First-principles data

Calculations on P adsorbed on Pt(111) (2.1 P/nm², most stable site) with rev-vdW-DF2 yield a smallest of the three phosphorus vibration frequencies in the rigid-lattice approximation of 256 cm-1, a ν_mid(P) (middle of 3 modes, fixed host) of 260 cm-1 and a highest of the three P normal-mode frequencies in a rigid host of 370 cm-1.